| Compound | Symmetry | Case | lab value | Method | Remark | Result |
|---|---|---|---|---|---|---|
| Pd2BaCTe | Pmm2 | neutral vacancy on the C sublattice, 30-atom cell | - | DFT (PBEsol) | - | mean outward relaxation of the nearest neighbours around the defect 0.062 Å; displacement d_max of the most displaced host atom 0.336 Å |
| V2CdMnO7 | C2 | - | - | DFT (PBE) | - | electron band mass 1.99 m0 |
| Ag3In | P-3m1 | (10-10) surface, 7.8 Å film | - | PET-OMat-S (machine-learned potential) | - | γ_surf 0.44 J m⁻² |
| ordered Mg0.5Zn0.5O | R-3m | neutral vacancy on the Mg sublattice, under +2.4% of biaxial strain in the (0001) plane ({111} on the underlying cubic axes), 28-atom cell | - | LAK | - | M_tot per cell 2 Bohr magnetons; maximum atom-resolved spin moment 0.178 Bohr magnetons |
| GeO2(1 1 0) surface | C2221 | 13.2 Å film | - | MACE-MPA-0 (machine-learned potential) | - | γ_surf 1.11 J m⁻² |
| Ti2BaAs2O | P4/mmm | - | - | DFT (PBE) | - | density of electronic states g(E) within roughly 0.4 eV on either side of the Fermi level 0.587 states/eV per atom |
| 2H-ZnS | - | - | band gap 3.91 eV (2H, 2 K, gap at Gamma) | GLLB-SC | - | calculated largest Eg near the Fermi energy 3.564 eV; calculated energy gap between occupied and unoccupied states 3.564 eV |
| B20 RhGe | P213 | (001) surface, 7.3 Å film | - | DFT (PBEsol) | - | mean distance to the closest neighbouring atom 2.473 Å; vertical distance between the film's topmost and bottommost nuclei 5.526 Å; separation of the closest pair of atoms 2.449 Å |
| zinc-blende AlAs | F-43m | (110) surface, 18.1 Å film | AlAs (F-43m): ionisation energy 6 eV | DFT (PBEsol) | - | valence band maximum below the vacuum level 5.32 eV |
| ZrTaC2 | P4/mmm | - | - | DFT (PBE) | - | density of electronic states g(E) within roughly 0.2 eV on either side of the Fermi level 0.279 states/eV per atom; mean magnitude of the group velocity on the Fermi surface 7.661 10⁵ m/s |
| NbAsP | - | (100) film, about 8 Å thick (on the ordered crystal's own axes), with Ge for the outermost As | - | DFT (PBEsol) | - | calculated energy band gap 0.00 eV |
| YLaO3 | P21/m | - | - | vdW-DF-C09 | - | heat of formation -3.75 eV/atom |
| LiMnVO4 | Cmcm | - | - | MS2 | not the ground state | calculated largest Eg near the Fermi energy 1.208 eV; calculated energy gap between occupied and unoccupied states 1.208 eV |
| ordered Zr0.5Ti0.5Si | Pmn21 | - | - | SevenNet-l3i5 (machine-learned potential) | - | G_Hill 76.39 GPa; polycrystalline Young's modulus (Hill) 194.5 GPa |
| Nb4Co4Sn3Pb | P-43m | Bi substituting for Sn, 1 in 6 | - | DFT (PBEsol) | - | energy of substitution 1.35 eV |
| ordered Sn0.5Ge0.5Se | Pmc21 | - | - | optB88-vdW | - | calculated minimum vertical band gap 0.943 eV |
| ordered Zr0.25Hf0.75O2(1 0 0) surface | Cmmm | 10.3 Å film | - | HSE06@PBE | - | electron affinity 3.56 eV |
| TiRuHfN3(0 1 0) surface | Imm2 | 4.1 Å film | - | rev-vdW-DF2 | - | density of electronic states g(E) within roughly 0.2 eV on either side of the Fermi level 0.721 states/eV per atom |
| orthorhombic PtGe | - | - | - | DFT-LDA | - | density of electronic states g(E) within roughly 0.2 eV on either side of the Fermi level 0.253 states/eV per atom |
| MgCd3 | Pm-3m | (111) surface, 10.3 Å film | - | DFT (PBE) | - | mean distance to the closest neighbouring atom 3.143 Å; vertical distance between the film's topmost and bottommost nuclei 8.053 Å; separation of the closest pair of atoms 3.139 Å |
| HgCdSTe | P3m1 | - | - | DFT (PBEsol) | doubtful | c44 11.40 GPa; Poisson's ratio (Hill) 0.378; longitudinal acoustic velocity (polycrystalline average) 3.139 km/s; polycrystalline transverse sound velocity 1.388 km/s; θD^el 151.1 K |
| Nb3Ta3CN5 | P4mm | - | - | PET-OMat-S (machine-learned potential) | - | heat of formation -0.92 eV/atom |
| Co2NiPtSi8 | P2/m | - | - | DFT (PBE) | - | heat of formation -0.44 eV/atom |
| ordered Cd0.5Hg0.5Te | P-4m2 | - | - | optB88-vdW | - | volume 37.0 Å3/atom |
| VTiO4(1 0 0) surface | I-4m2 | 7.5 Å film | - | r2SCAN meta-GGA | - | net magnetic moment μ 0.17 μB per atom |
| ScVGe4 | F222 | - | - | DFT (PBEsol) | - | volume 15.9 Å3/atom |
| ilmenite NiTiO3 | R-3 | (0001) surface, 4.5 Å film | - | r2SCAN meta-GGA | not the ground state | net magnetic moment μ 0.40 μB per atom |
| Al3NAs2(1 0 0) surface | I-4m2 | 9.4 Å film | - | HSE06@PBE | - | valence band maximum below the vacuum level 5.14 eV |
| NiCoSi4(1 0 0) surface | Pmmn | 3.8 Å film | - | DFT (PBE) | - | γ_surf 1.45 J m⁻² |
| Mg4Ca2AsN3 | Cm | neutral vacancy on the As sublattice, 50-atom cell | - | PBE+D3(BJ) | doubtful: the moment doesn't fit the electron count, so bands are partly filled on this k-mesh | M_tot per cell 0.893 Bohr magnetons; maximum atom-resolved spin moment 0.034 Bohr magnetons |
| ZnCdMgO3 | P3m1 | - | - | DFT (PBE) | doubtful | total (electronic + ionic) dielectric constant 20.5 |
| GaS | - | sheet | - | DFT (PBE) | - | calculated largest Eg near the Fermi energy 2.322 eV; calculated energy gap between occupied and unoccupied states 2.322 eV |